Simulation summary

H/Ge(111) at a coverage of one H on every top-layer Ge atom, etch step (*Ge)2GeH2 → the surface without it + GeH2(g) (GeH2 leaving; once the site has reacted with 1 H2), 1.25 nm² supercell by HSE06-D3(BJ)//r2SCAN+rVV10 (remark: its k-points omit Γ, so the gap may be too wide) → calculated gap of the thin slab with its surface states (before the step) 1.88 eV, highest occupied level of the slab (before the step, relative to vacuum) -4.91 eV, lowest unoccupied level of the slab (before the step, relative to vacuum) -3.03 eV
F interstitial in amorphous Ga-Zn-O (Ga:Zn = 1:2), site where it relaxes to a fluoride ion in the -1 charge state, d(F–Zn) = 2.04, 2.11, 2.14 Å, EF = EC, μ_F = ½E(F₂) by DD-PBE0 (remark: a learned potential made the glass; not checked against measurements; one site in one model) → formation energy (charge -1) -4.14 eV
amorphous multicomponent oxide with In, Ga and Zn cations in a mole ratio of 2:3:1, 13 O atoms (those within 4 Å of the defect) at an O vacancy (charge +2; the missing O was bonded to 1 In, 1 Ga and 1 Zn; nearest metals Zn at 1.7 Å, Ga at 1.9 Å, In at 2.3 Å, Ga at 3.5 Å and Ga at 3.8 Å) by r2SCAN (remark: not checked against measurements; a learned potential made the glass; without the cell's charged background, about 0.2 eV higher per unit of positive charge) → mean initial-state O 1s binding-energy shift (relative to the same atoms without the defect) 0.34 eV
zinc-blende Si₀.₅Ge₀.₅, V_Si-Hᵢ complex, ordered alloy, total magnetic moment 1 μB for q = 0 and 2 μB for q = -1 by DD-r2SCAN (remark: the spin is unsure; such barriers missed their lab check, and real ones can be far lower) → Marcus capture barrier (electron capture at charge 0) 0.65 eV, Marcus capture barrier (hole capture at charge -1) 0.16 eV
a bilayer of GaSe-type Ga2SSe (S-Ga-Ga-Se from the bottom) on SnS2 sliding from AbC AbbA to AbC BccB stacking, sites lettered from the bottom, anions in capitals, strained to a common lattice by optB86b-vdW (remark: not checked against measurements; sensitive to the choice of valence shells) → interlayer binding energy (in AbC AbbA stacking) 19.48 meV/Å², sliding barrier (out of AbC AbbA stacking) 18.39 meV per unit cell, sliding barrier per area (out of AbC AbbA stacking) 1.570 meV/Å², sliding barrier (out of AbC BccB stacking) 14.46 meV per unit cell, peak interlayer shear stress (out of AbC AbbA stacking) 365 MPa
single palladium atom on the clean, distorted (100) face of cubic TaN, adsorption only, no surface reaction by r2SCAN+rVV10 (remark: this method missed its lab check; the slab's magnetism may be an artefact; a soft, vacancy-free slab, unlike the real crystal) → binding energy against the free atom (positive if bound) 3.34 eV
GaN(0001) surface precovered with 3/4 ML OH and 1/4 ML H₂O atop Ga, with 7.6 HCl per nm² then adsorbed, reaction HCl(g) → HCl(surface, split or whole), surface unit cell of 1.05 nm² by HSE06//r2SCAN+rVV10 (remark: not checked against measurements; a rebuilt layer, which a real surface needn't reach; the polar slab has an unscreened field; the starting surface has a lower form) → mean reaction energy (from zero up to this coverage) -1.11 eV, mean reaction energy (from 5.7 per nm² up to this coverage) -0.78 eV
zinc-blende GaP [F-43m], Pd migration by the interstitial mechanism, path: the lowest for long-range travel, charge 0 by r2SCAN (remark: not checked against measurements) → migration barrier 0.40 eV, migration volume (positive if pressure raises the barrier) 2.9 Å³, slope of the migration barrier with tensile biaxial strain in the (001) plane (minimum over orientations) -20 meV/%, slope of the migration barrier with tensile biaxial strain in the (001) plane (maximum over orientations) -14 meV/%, slope of the migration barrier with tensile strain under uniaxial stress along [110] (minimum over orientations) -23 meV/%, slope of the migration barrier with tensile strain under uniaxial stress along [110] (maximum over orientations) 9 meV/%
α-cristobalite SiO2(101) with 4.9 single silanols per nm², C atom (in a molecule with no bond to the surface; bonded to 3 H and N; one of 2 alike) of intact adsorbed SiH3(NMe2), coverage 0.61 per nm² by HSE06 ΔSCF on r2SCAN+rVV10 geometries (remark: not checked against measurements) → core-level C 1s binding-energy shift (relative to C bonded to 3 H and N in gaseous SiH3(NMe2)) -0.05 eV
amorphous multicomponent oxide with In, Ga and Zn cations in a mole ratio of 4:1:1, In atom (bonded to 7 O at 2.09 to 2.50 Å), quenched structure 6, no defects by r2SCAN (remark: such values missed their lab check, which had only other elements; a learned potential made the glass) → quadrupole coupling C_Q of ¹¹⁵In -233 MHz, field-gradient asymmetry η 0.50
zinc blende AlN co-doped with 4.17% In and 4.17% La on the cation sites, fully relaxed, single Al₄₄In₂La₂N₄₈ SQS by PBEsol (remark: not checked against measurements) → energy relative to the wurtzite phase 38.7 meV per formula unit
polar orthorhombic (Pca21) HfO₂ with Mg on 3.12% of the cation sites and Nb on 6.25% of the cation sites, zero pressure, single Hf₂₉Nb₂MgO₆₄ SQS realization, lowest switching path found with all atoms free to move independently, 32 f.u. by PBEsol (remark: not checked against measurements) → switching barrier 54.1 meV per formula unit
the gas-phase dissociative ionization e⁻ + Pd(OH)(Me-amd) → Pd(OH)⁺ + Me-amd + 2 e⁻, Me-amd: N,N'-dimethylacetamidinato by ωB97M-V//ωB97X-D3(BJ) (remark: not checked against measurements) → thermochemical threshold energy at 0 K 11.52 eV
amorphous In-Ga-Zn oxide (In:Ga:Zn = 3:2:1), O atom (bonded to 1 In, 1 Ga and 2 Zn; 2.44 Å from the defect) at an O vacancy (charge +2; the missing O was bonded to 1 In and 2 Ga; nearest metals In at 2.3 Å, Ga at 2.3 Å, Ga at 2.4 Å, In at 2.9 Å and In at 3.4 Å) by r2SCAN (remark: such values missed their lab check; a learned potential made the glass; includes a lasting rearrangement of the glass) → quadrupole coupling C_Q of ¹⁷O -3.89 MHz, field-gradient asymmetry η 0.68
the third intermediate in the aqueous cleavage of the Si-N bond of Si(NH2)2(OH)-N(SiH3)2 (a cluster model of silicon nitride) by H2PO4⁻, 3 further explicit waters, etchant at 1 mol/L, associative path; at this point: adduct by ωB97M-V/SMD//B3LYP-D4 → Si-N Wiberg bond order (bond to the leaving group) 0.36, intrinsic atomic orbital charge on the central Si 1.78 e, intrinsic atomic orbital charge on the leaving N -1.12 e
gaseous MgH(vinyl), name: hydrido(vinyl)magnesium by G0W0@ωB97X-D3(BJ)//ωB97X-D3(BJ) (remark: not checked against measurements) → binding energy of occupied level 2 (counted from the highest, with levels of like energy grouped) 9.9 eV, binding energy of occupied level 3 (counted from the highest, with levels of like energy grouped) 10.9 eV, binding energy of occupied level 4 (counted from the highest, with levels of like energy grouped) 13.5 eV, binding energy of occupied level 5 (counted from the highest, with levels of like energy grouped) 15.2 eV, binding energy of occupied level 6 (counted from the highest, with levels of like energy grouped) 18.3 eV, binding energy of occupied level 7 (counted from the highest, with levels of like energy grouped) 23.5 eV
Si-N cleavage by aqueous HO₂⁻ (O-O bond preserved) in a Si(CH₂SiH₃)(OH)₂-NHSiH₃ cluster representing SiCN, plus 3 explicit H2O, etchant conc. 1 M, proceeding associatively by LC-ωPBE-D3(BJ)/SMD//B3LYP-D4 (remark: this method missed its lab check; ωB97M-V's Si-N barriers are far below those from measured etch rates) → Gibbs energy barrier at 25 °C (largest rise from the reactants or any minimum reached first) 60.3 kJ/mol, log10 of the Eyring rate per bond in s⁻¹ (25 °C, 1 mol/L of etchant) 2.2
(110)-oriented silicon with hydrogen surface termination outside the reaction site, band of the rock of CH3 bonded to Ge (2 modes per cell) at the reacting site before the step CH3* + H* → CH4(g) (at two bonded surface atoms (Ge-CH3 and Ge-H)), 1.3 nm² supercell by PBEsol (remark: not checked against measurements) → infrared intensity (per cell, field normal to the surface) 0.0 km/mol
abstraction reaction of Al(CH₃CH(CH₃)O)(CH₃)₂ with Cl in the gas phase, yielding Al(CH₃CH(CH₂)O)(CH₃)₂ and HCl by PBE0-D3(BJ)//ωB97X-D3(BJ) → reaction enthalpy at 298 K -8.6 kJ/mol
beta-Ga₂O₃, point defect Se_O, charge +1, spin 1/2, on the O site with 3 Ga at a mean 1.91 Å, about C1 symmetry, nucleus: O with 3 Ga at 1.88 to 2.03 Å, 2.56 Å from the atom with the most spin by HSE06 (remark: this charge is never the stable one) → net p spin on the atom (in its PAW sphere) 0.184 electrons
atomic N adsorbed on GaAs(100)-(2×2), ending in As dimers with one H each, coverage 0.78 per nm², reacted: NH (with H from the surface, on As and Ga) by r2SCAN+rVV10 (remark: not checked against measurements; other products may be lower) → reactive adsorption energy from the gas (negative if exothermic) -4.39 eV
4H-SiC, Cl_C-P_Si complex, 4H polytype, charge 0, Cs symmetry, local vibrational mode: the 2nd highest of 3, mostly of atoms other than the defect's P, in a phonon gap by HSE06 at r2SCAN's lattice (remark: its lab check passed, but had no case like this) → harmonic wavenumber 676 cm-1
AlH₂(Me-amd) adsorbed on the Co(0001) surface, Me-amd: N,N'-dimethylacetamidinate by rev-vdW-DF2 (remark: this method missed its lab check on binding energies) → harmonic free energy of adsorption at 10 Pa (200 °C) -0.80 eV, harmonic free energy of adsorption at 10 Pa (300 °C) -0.48 eV, harmonic free energy of adsorption at 10 Pa (400 °C) -0.17 eV
initially clean amorphous Al₂O₃ after adsorption of 9.9 HBr/nm², surface unit cell of 1.11 nm² by r2SCAN+rVV10 (remark: a rebuilt layer, which a real surface needn't reach; from a provisional projection; one patch of a glass that a learned potential made) → mean H-O ICOHP (added H bonded to 1 O) -8.96 eV, mean H-O bond order ICOBI (added H bonded to 1 O) 0.73